We ran ωB97M-V//r²SCAN+rVV10 on the reaction O-H* + SiMe3Cl + pyridine → O-SiMe3* + pyridine·HCl (first ligand exchange) on α-cristobalite SiO2(101) with 4.9 single silanols per nm² (1.63 nm² cell) (remark: r2SCAN+rVV10 missed its lab check on barriers) and found that its activation barrier relative to the adsorbed state is 0.98 eV, its energy of the transition state above the separated reactants is -0.42 eV, its backward barrier from the adsorbed products is 1.31 eV and its ΔE‡_overall, largest rise from any state to a subsequent one, desorption step included is 1.11 eV.
When the etch step *ZrF2 + HF(g) → *ZrF2-F + H (on 1 O) (HF splitting its H-F bond) on fluorinated monoclinic ZrO2(001), with 7.5 bridging F per nm² (periodic surface cell, 1.07 nm² in area) is calculated with r²SCAN+rVV10 (remark: not checked against measurements; no saddle was found), the activation energy referenced to the starting configuration of the path is 0.00 eV.